When P63/mmc La(0001) on I4/mmm Sr4As2O(101) is calculated with r2SCAN+rVV10, the minimum distance across the interface d_min is 3.06 Å and the interfacial dipole shift is 2.09 eV.
We ran r2SCAN+rVV10 on the P-3m1 Nd₂O₂Se(01-11)/Pm-3m SrTiO₃(100) interface and found that its work per unit area to separate the interface into two free surfaces is 1.46 J/m2, its minimum distance across the interface d_min is 1.98 Å and its interfacial dipole shift is -0.328 eV.
When Pnma PtGe(001) on P4/mbm V3B2(100) is calculated with r2SCAN+rVV10, the work per unit area to separate the interface into two free surfaces is 4.01 J/m2, the minimum distance across the interface d_min is 2.01 Å and the V_CPD is 1.16 eV.
We ran r2SCAN on Nb₃W/HfO₂ (remark: a learned potential made the glass; this method failed a lab check: effective work function on HfO₂) and found that its effective metal work function is 3.78 eV.
When amorphous SiO₂/HfO₂ with a mixed-oxide dipole layer (75% Mo, 25% Ge) is calculated with r2SCAN (remark: a learned potential made the glass), the threshold voltage shift ΔVth is -0.179 V, the added thickness is 4.10 Å and the energy difference ΔE per cation relative to the parent oxide crystal is -0.004 eV.
We ran r2SCAN+rVV10 on the R-3m RbLaO₂(0001)/P6₃/mmc K₃Bi(10-10) interface and found that its work per unit area to separate the interface into two free surfaces is 0.543 J/m2, its minimum distance across the interface d_min is 2.61 Å and its interfacial dipole shift is -1.50 eV.
When β-Al1.25Ga0.75O3/β-Ga2O3 on β-AlGaO3(010) is calculated with a dielectric-dependent hybrid + SOC, the conduction band offset ΔEc (positive if lower in the first layer) is -1.36 eV, the calculated bandgap of the first layer is 6.67 eV and the calculated bandgap of the second layer is 5.23 eV.
When a P3₁21 Te(10-10)/R3m GeTe(11-20) junction is calculated with r2SCAN+rVV10 with HSE06 band edges, the valence band offset ΔEv (positive if lower in the substrate) is -0.452 eV and the conduction band offset ΔEc (positive if lower in the substrate) is -0.746 eV.
When the Pt(111)/single-layer α-In₂Se₃ (tetrahedral In down) junction is calculated with r2SCAN+rVV10 with HSE06 band edges (remark: this method failed a lab check: a barrier's change between two contacts, against spectra), the electron injection barrier is 0.644 eV and the hole injection barrier is 0.893 eV.
When CoGa₂Al₆ in No. 189 is calculated with r2SCAN, the formation energy from the elements is -0.12 eV atom⁻¹.
When P-3m1 SiTe2(0001) on F-43m SiC(110) is calculated with r2SCAN+rVV10 (remark: this method failed a lab check: work of separation), the work per unit area to separate the interface into two free surfaces is 1.11 J/m2.
When the P6₃/mmc NiSb(10-10)/P-43m Cu₃NbSe₄(100) contact is calculated with r2SCAN+rVV10 with HSE06 band edges (remark: this method failed a lab check: a barrier's change between two metals on one substrate), the electron injection barrier is 1.27 eV and the hole injection barrier is 0.883 eV.